bare Pnma-NiSi(010) (shortest cell edge along b), surface Ni atom (bonded to 4 Si, and to I and Ti of the adsorbate; 0.2 Å above the adsorbate-free surface's top heavy atom) beside reacted TiI4 (split into I2Ti (on Ni and Si), I (on Si) and I (on Ni)), θ = 0.89 nm⁻² by PBEsol ΔSCF on r2SCAN+rVV10 geometries (remark: its lab check passed, but had no case like this; the thin slab distorts; the surface is metastable, as it has a lower form; its calibration, in a metal, may not carry over; other products may be lower) → core-level Ni 2p3/2 binding energy (from the Fermi level, calibrated to one measured line) 852.97 eV
bare Ni(111), surface Ni atom (bonded to 9 Ni, and to O and C of the adsorbate; 0.1 Å above the adsorbate-free surface's top heavy atom; one of 2 alike) beside reacted Mo(CO)6 (split into C5MoO5 (on Ni) and CO (on Ni)), coverage 1.20 per nm² by RPBE ΔSCF on r2SCAN+rVV10 geometries (remark: its lab check passed, but had no case like this; its calibration, in a metal, may not carry over; other products may be lower; about the mean of a spin-split line) → core-level Ni 2p3/2 binding energy (from the Fermi level, calibrated to one measured line) 851.85 eV